DFT results

Q: What does r²SCAN give for a (001)-oriented surface of SrAg2Sn2 (No. 139) (outermost layer half a plane of Sr, subsurface Sn)?
A: The electron work function is 2.91 eV.

Q: What does r²SCAN give for a (103)-oriented surface of Fe2Al3 (No. 139) (outermost layer Al, subsurface Fe)?
A: The electron work function is 4.23 eV.

Task: estimate the r²SCAN result for a (10-10)-oriented surface of YAgSi (No. 189) (outermost layer half a plane of Ag, subsurface Si).
Answer: electron work function 4.06 eV

Q: What does r²SCAN give for a (11-20)-oriented surface of Pd3Se2 (No. 155) (outermost layer Pd, subsurface 2 Pd)?
A: The electron work function is 4.62 eV.

In experiments on Ho (P63/mmc), the work function is 3.05 eV.
Q: What does r²SCAN give for a (0001)-oriented surface of hcp holmium (outermost layer Ho, subsurface Ho)?
A: The electron work function is 3.63 eV.

Q: What does r²SCAN give for a (0001)-oriented surface of Co3Ga4 (No. 166) (outermost layer Ga, subsurface Co)?
A: The electron work function is 4.81 eV.

As measured, Ca6Al7O16 (I-43d) has a work function of 2.4 eV (crystalline C12A7 electride).
Q: What does r²SCAN give for a (100)-oriented surface of mayenite electride (Ca6Al7O16) (outermost layer Al, subsurface Ca)?
A: The electron work function is 3.17 eV.

Q: What does r²SCAN give for a (210)-oriented surface of cubic perovskite lanthanum titanium trioxide (outermost layer half a plane of TiO2, subsurface LaO)?
A: The electron work function is 3.35 eV.

Task: estimate the r²SCAN result for a (11-20)-oriented surface of Co2Sn3Te3 (No. 148) (outermost layer half a plane of Te, subsurface Sn3Te2).
Answer: electron work function 4.55 eV

Q: What does r²SCAN give for a (11-20)-oriented surface of Ir6Sn5B2 (No. 189) (outermost layer half a plane of Sn, subsurface 2 Sn)?
A: The electron work function is 4.65 eV.

Task: estimate the r²SCAN result for a (001)-oriented surface of SrCu9Sn4 (No. 140) (outermost layer half a plane of Sr, subsurface 2 Cu).
Answer: electron work function 3.41 eV

Q: What does r²SCAN give for a (001)-oriented surface of ZrPd (No. 63) (outermost layer ZrPd, subsurface ZrPd)?
A: The electron work function is 3.93 eV.

Q: What does r²SCAN give for the (101) surface of HfNiPtCu (I-4m2) (ending in half a plane of Ni over Cu)?
A: The electron work function is 4.52 eV.

Q: What does r²SCAN give for a (0001)-oriented surface of Zr5Sn3Si (No. 193) (outermost layer Zr (out of Zr2Si), subsurface Zr3Sn3)?
A: The electron work function is 3.34 eV.

Task: estimate the r2SCAN+rVV10 result for a (110)-oriented surface of BeCdSn2As4 (No. 121) (outermost layer half a plane of As, subsurface 2 Sn).
Answer: electron work function 4.66 eV

Task: estimate the r²SCAN result for a (001)-oriented surface of BaIrSn3 (No. 107) (outermost layer half a plane of Ba, subsurface Ir).
Answer: electron work function 1.93 eV

Q: What does r²SCAN give for a (021)-oriented surface of Co6GaAl5 (No. 65) (outermost layer half a plane of Ga, subsurface Co)?
A: The electron work function is 4.49 eV.

Q: What does r²SCAN give for the (10-10) surface of CeZnTl (P63/mmc) (ending in ZnTl over 2 Ce)?
A: The electron work function is 4.37 eV.

Q: What does r²SCAN give for a (0001)-oriented surface of YCo3B2 (No. 191) (outermost layer YB2, subsurface 3 Co)?
A: The electron work function is 2.96 eV.

Task: estimate the r²SCAN result for a (103)-oriented surface of Er2Mg2Ru (No. 139) (outermost layer half a plane of Ru, subsurface Er).
Answer: electron work function 3.46 eV

Task: estimate the r²SCAN result for the (100) surface of RhIn3 (P42/mnm) (ending in RhIn2 over RhIn2).
Answer: electron work function 3.94 eV

Task: estimate the r²SCAN result for a (001)-oriented surface of BaAl2Si2 (No. 63) (outermost layer Si, subsurface Al).
Answer: electron work function 4.24 eV

Task: estimate the r²SCAN result for a (20-23)-oriented surface of ErZnTl (No. 194) (outermost layer Tl, subsurface Er).
Answer: electron work function 3.94 eV

Q: What does r²SCAN give for a (0001)-oriented surface of Ti2GaN MAX phase (outermost layer Ga, subsurface Ti)?
A: The electron work function is 4.20 eV.

Q: What does r²SCAN give for a (101)-oriented surface of HoPd2Ge2 (No. 139) (outermost layer half a plane of Ho, subsurface Pd)?
A: The electron work function is 3.72 eV.

Task: estimate the r²SCAN result for a (111)-oriented surface of Li2MgIr (No. 215) (outermost layer Li, subsurface Li3Mg).
Answer: electron work function 3.12 eV

Task: estimate the r²SCAN result for a (100)-oriented surface of cubic Laves phase TmAl2 (outermost layer half a plane of Al, subsurface Tm).
Answer: electron work function 3.72 eV

Task: estimate the r²SCAN result for the (100) surface of CaNbO3 (Pnma) (ending in 2 O over Ca).
Answer: electron work function 2.90 eV

Task: estimate the r²SCAN result for a (001)-oriented surface of Ti2Mo2Ru (No. 139) (outermost layer half a plane of Ru, subsurface Ti).
Answer: electron work function 3.81 eV

Task: estimate the r²SCAN result for a (0001)-oriented surface of MoSn2 (No. 180) (outermost layer 2 Sn, subsurface Sn).
Answer: electron work function 4.54 eV

Q: What does r²SCAN give for a (001)-oriented surface of Ti5Te (No. 65) (outermost layer 3 Ti, subsurface Ti2Te)?
A: The electron work function is 4.06 eV.

Task: estimate the r²SCAN result for a (101)-oriented surface of UNi2Ge2 (No. 139) (outermost layer half a plane of U, subsurface Ni).
Answer: electron work function 3.30 eV